Computed values

crystal	theory	remark	theoretical band gap (tail states excluded) [eV]
amorphous As40S60	DFT-HSE06	a learned potential made the glass	2.65